Simulation summary

We ran r²SCAN on cubic Pb₆SiO₈ (space group F4̄3m, cubic) and found that its mean electronic relative permittivity is 4.701, its long-wavelength refractive index (mean over directions) is 2.168 and its birefringence (extraordinary less ordinary index) is 0.000. When hexagonal InPd₂Sr (space group P6₃/mmc, hexagonal) (+1% [112̄0] uniaxial strain) is calculated with GGA-PBEsol, the density of states within about 0.2 eV of the Fermi level is 0.475 states/eV per atom, the energy relative to the unstrained cell is 0.495 meV/atom and the uniaxial stress, positive in tension is 0.827 GPa. When tetragonal CuHfSi₂ (space group P4/nmm, tetragonal) (biaxially strained by +1.2% in the (001) plane) is calculated with r²SCAN, the lattice constant a is 3.707 Å, the lattice constant c is 8.867 Å, the density is 8.129 g/cm³, the mean distance to the nearest neighbour is 2.540 Å, the shortest distance from Hf to its first shell of neighbours is 2.749 Å and the longest distance from Hf to its first shell of neighbours is 2.989 Å. In the lab, unstrained CuHfSi2 (AsCuSiZr type, P4/nmm) shows a = 3.732, c = 8.99 Å (X-ray diffraction). We ran DFT-LDA on cubic AlGaZn (space group F4̄3m, cubic) (remark: without LO-TO splitting) and found that its highest zone-center phonon is 237 cm-1. We ran PBEsol+U on tetragonal Ti₂N₂O (space group I4/mmm, tetragonal) (remark: doubtful) and found that its hole mass (harmonic mean over directions) is 0.564 m_e. We ran GGA-PBEsol on tetragonal Pd₅CdAs (space group P4/mmm, tetragonal) and found that its volume is 15.8 Å³/atom. When orthorhombic RbAsSe₃ (space group Immm, orthorhombic) is calculated with optB88-vdW, the formation energy is -0.47 eV/atom. When triclinic ZnMgSi₂Sb₃P (space group P1, triclinic) (+1.6% [001] uniaxial strain) is calculated with HSE (remark: without LO-TO splitting), the highest zone-center phonon is 432 cm-1.